[PBEsol] hexagonal diamond elemental silicon, (11-20) slab, 5.7 Å film, hydrogen-capped: z_max − z_min of the non-H nuclei in the slab = 3.796 Å, minimum interatomic distance excluding H atoms = 2.342 Å
[revPBE] fcc nickel: density of states N(E) averaged over approximately E_F ± 0.4 eV = 1.516 states/eV per atom, spin polarization near the Fermi level = -71.90 %, largest local magnetic moment (spin contribution) = 0.667 Bohr magnetons; vs observed: ordered moment 0.6 μB (fcc, for Ni, 0 K, neutron diffraction)